PET-OMAD-S (machine-learned potential) gives MgPd₂Zr (P6₃/mmc) an enthalpy of formation of -0.67 eV per atom.